MgNi3P2 [C2/m] by r2SCAN meta-GGA → mean atomic volume 12.5 A^3/atom